Simulation summary

With optB88-vdW, we obtain for triclinic NbZr3Hf in P-1, No. 2 (remark: doubtful: it includes the strain energy of another functional's geometry) a formation energy of 0.04 eV per atom.
Calculations on PtPdZn4 in C2/m with PBEsol yield a formation energy of -0.42 eV per atom.
Calculations on triclinic Cu4Si2Te5Se in P1, No. 1 with LDA (remark: doubtful: it includes the strain energy of another functional's geometry) yield a formation energy of 0.07 eV per atom.
Calculations on cubic MoTi3 in Fm-3m, No. 225 with AM05 (remark: doubtful) yield a formation energy of 0.01 eV per atom.
With rMS-RPBEl, we obtain for tetragonal TiWTa2C4 in I-4m2, No. 119 (remark: doubtful: it includes the strain energy of another functional's geometry) a formation energy of -0.50 eV per atom.
With r2SCAN, we obtain for orthorhombic ordered Hf0.5Zr0.5Ge in Pmc21, No. 26 a formation energy of -0.78 eV per atom.
Calculations on trigonal ordered HfSe0.5Te1.5 in P-3m1, No. 164 with PBEsol (remark: doubtful: it includes the strain energy of another functional's geometry) yield a formation energy of -0.93 eV per atom.
Calculations on Hf5Se4 in I4/m with PET-MAD-S 1.6 (machine-learned potential) yield a formation energy of -1.04 eV per atom.
Calculations on monoclinic PdPtTe4 in C2/m, No. 12 with PBEsol yield a formation energy of -0.39 eV per atom.
With HSE06, we obtain for triclinic Ga4Ni3CoPt4 in P-1, No. 2 (remark: doubtful: it includes the strain energy of another functional's geometry) a formation energy of -0.63 eV per atom.
In experiments on AgInSe2 (I-42d), the formation enthalpy is -241.8 kJ/mol. Calculations on chalcopyrite AgInSe2 in I-42d with SCAN (remark: doubtful: it includes the strain energy of another functional's geometry) yield a formation energy of -0.48 eV per atom.
Calculations on Zr2RuOsFe2Sn2 in P-42m with HSE06 yield a formation energy of -0.24 eV per atom.